{"formula": "trigonal GST-147", "case": "biaxial ε_∥ = +1.5%, (0001) plane", "xc": "rev-vdW-DF2", "V/N [Å^3/atom]": 32.0}
{"formula": "Ti3V2N5", "sg": "Immm", "case": "-1% uniaxial strain parallel to [100]", "xc": "PET-MAD-S 1.6 (machine-learned potential)", "V/N [Å^3/atom]": 9.1}
{"formula": "orthorhombic MnNiGe", "sg": "Pnma", "case": "uniaxially strained by +3.6% along [010], zero transverse strain", "xc": "PBE", "computed band gap E_g [eV]": 0.00}
{"formula": "Cd3Hg3S5Se", "sg": "P3m1", "xc": "PET-OMAD-S (machine-learned potential)", "c44 [GPa]": 11.92, "Hill-averaged Poisson ratio": 0.385, "aggregate compressional wave velocity V_P [km s⁻¹]": 3.463, "aggregate shear-wave velocity V_S [km s⁻¹]": 1.500, "θ_D from elastic constants [K]": 171.2}
{"formula": "NbW", "sg": "Cmmm", "case": "+1.5% uniaxial strain parallel to [010]", "xc": "PBEsol", "unit-cell parameter a [Å]": 3.194, "length of lattice vector b [Å]": 4.583, "unit cell dimension c [Å]": 4.507, "calculated density [g cm⁻³]": 13.93, "average nearest-neighbor distance [Å]": 2.762, "distance from tungsten to the closest atom in its first coordination shell [Å]": 2.762}
{"formula": "Ta3VO10", "sg": "Pm", "xc": "HSE03", "computed band gap E_g [eV]": 2.75}
{"formula": "Ba2Mn2Sb2O", "sg": "P63/mmc", "case": "+2% biaxial strain in the (0001) plane", "xc": "PBEsol", "net magnetization [Bohr magnetons per atom]": 1.37}
{"formula": "fcc palladium", "xc": "MEAM (force field)", "modulus of rigidity (Hill average) [GPa]": 49.76, "isotropic Young's modulus in the Voigt–Reuss–Hill (VRH) scheme [GPa]": 137.6, "c11 [GPa]": 234.7, "c12 [GPa]": 176.8, "c44 [GPa]": 71.53, "Hill-averaged Poisson ratio": 0.383, "experiment": "shear modulus 43 GPa (polycrystal, 298 K, coarse-grained, ultrasonic), Young's modulus 115 GPa (fcc, 293 K, static), C11 227.1 GPa (cubic, single crystal), C12 176 GPa (fcc, 298 K), C44 71.7 GPa (single crystal, 300 K, adiabatic), Poisson's ratio 0.39 (fcc)"}
{"formula": "Zr3SiGe2O12", "sg": "P2", "xc": "HSE06", "computed band gap E_g [eV]": 6.17}
{"formula": "TiTaWCo9", "sg": "P3m1", "case": "+1.2% uniaxial strain parallel to [0001]", "xc": "r2SCAN", "strain averaged over the two transverse directions [%]": -0.239}
{"formula": "GaInBN3", "sg": "P3m1", "xc": "HSEsol", "computed band gap E_g [eV]": 1.83}
{"formula": "ordered W0.25Mo0.75Si2", "sg": "C2/m", "case": "+1.6% (001) biaxial strain, out-of-plane dimension fixed", "xc": "r2SCAN", "computed band gap E_g [eV]": 0.00}
{"formula": "Ni2HgGe", "sg": "Fm-3m", "xc": "RPBE", "V/N [Å^3/atom]": 14.9}
{"formula": "YScAuGa", "sg": "P-43m", "case": "+1.6% biaxial strain in the (001) plane", "xc": "B3LYP", "computed band gap E_g [eV]": 0.00}
{"formula": "BaPbZr2O6", "sg": "Pmm2", "case": "-0.5% uniaxial strain parallel to [001]", "xc": "PBEsol", "V/N [Å^3/atom]": 14.4}
{"formula": "HSnPO3", "case": "sheet, +2.25% uniaxial strain in its plane, at right angles to a shortest lattice vector, other dimensions held", "xc": "HSE06@PBE", "electron affinity [eV]": 1.62}
{"formula": "LiAlBr4 (lithium aluminum bromide)", "case": "isolated sheet, constrained to the LiAlCl4 lattice", "xc": "PBE", "ionisation energy [eV]": 6.34}
{"formula": "FeCoPt", "sg": "C2/m", "case": "biaxial ε_∥ = +2%, (100) plane", "xc": "PBEsol", "electronic DOS in a window of about ±0.2 eV centered on the Fermi energy [states/eV per atom]": 0.953, "spin polarization near the Fermi level [%]": -64.36, "largest local magnetic moment (spin contribution) [μB]": 2.769, "average in-plane stress (tensile positive) [GPa]": 7.440}
{"formula": "Ga2AlAs3", "sg": "P3m1", "case": "P3m1 chemical order, 17% hetero-pairs", "xc": "PBE", "V/N [Å^3/atom]": 23.7}
{"formula": "Zn2GaSc3O8", "sg": "R-3m", "xc": "PBEsol", "computed band gap E_g [eV]": 2.91}
{"formula": "β-titanium", "xc": "revPBE", "electronic DOS in a window of about ±0.2 eV centered on the Fermi energy [states/eV per atom]": 2.401, "Fermi-surface average of v_F [10⁵ m/s]": 2.826}
{"formula": "MoMnNi2", "sg": "Pmmm", "xc": "MACE-MPA-0 (machine-learned potential)", "remark": "not the ground state", "compression modulus [GPa]": 172}
{"formula": "SrCd2As2", "sg": "P-3m1", "case": "+2.4% biaxial strain in the (0001) plane", "xc": "PBEsol", "V/N [Å^3/atom]": 25.8}
{"formula": "WMoN2", "sg": "P-3m1", "case": "+2% biaxial strain in the (10-10) plane", "xc": "MACE-MPA-0 (machine-learned potential)", "E(ε) − E(0) [meV atom⁻¹]": 19.90, "average in-plane stress (tensile positive) [GPa]": 15.50}